[PBEsol ΔSCF on r2SCAN+rVV10 geometries] hydroxylated m-HfO2(001) slab with 7.6 bridge-bonded OH per nm² of surface, surface Hf atom (bonded to 6 O; 1.5 Å below the adsorbate-free surface's top heavy atom) beside the adsorbed product of the step O-H* + (O)2HfCl2* → (O)3HfCl* + HCl (earlier: HfCl4 binds at O-H and loses Cl as HCl, then the grafted group loses Cl as HCl to another O-H), adsorbed at a surface density of 0.95 × 10¹⁴ per cm² (remark: its lab check passed, but had no case like this; its calibration, in a metal, may not carry over; the product may have lower forms; less sure for a transition metal in a compound): Hf 4f7/2 binding energy (referenced to the vacuum level of the adsorbate-free surface, calibrated to one measured line) = 20.79 eV